Computed values

With r2SCANh+SOC, we obtain for LiSeAsS (space group Pm, monoclinic) a calculated bandgap of 0.6 eV.
With MS2, we obtain for Ru5PdSi4 (space group P4/mmm, tetragonal) (on the lattice of Ru5GeSi4) a calculated bandgap of 0.0 eV.
With DFT-LDA, we obtain for MgZnSe2 (space group I-42d, tetragonal) a calculated bandgap of 1.7 eV.
Calculations on BaSn2 (space group Fd-3m) with DFT-LDA yield a calculated bandgap of 0.0 eV.
Calculations on InSbGeS4 (space group R3m, rhombohedral) with HSE yield a calculated bandgap of 1.2 eV.
With r2SCAN+rVV10, we obtain for Zr4VWN6 (space group C2/m, monoclinic) (remark: not the ground state) a calculated bandgap of 0.0 eV.
Calculations on Co2PdNi2 (space group C2/m, monoclinic) with r²SCAN yield a calculated bandgap of 0.0 eV.
Calculations on Pb3SeTe2 (space group P-3m1, trigonal) with HLE17 yield a calculated bandgap of 1.2 eV.
With HISS, we obtain for Ge3SSeTe4 (space group P3m1, trigonal) (on the lattice of Hf3SSeTe4) a calculated bandgap of 0.0 eV.
Calculations on Mg2BrI3 (space group Pm) (-3% uniaxial strain along [010]) with HSE06+D3 yield a calculated bandgap of 4.4 eV.
With rev-vdW-DF2, we obtain for ZrTiS4 (space group P-3m1) (-2.25% biaxial strain in the (0001) plane) (remark: doubtful: the gap is so narrow that the bands may be crossed or inverted) a calculated bandgap of 0.0 eV.
With r2SCANh, we obtain for Ba3CaTa2O9 (space group P-3m1) a calculated bandgap of 4.7 eV.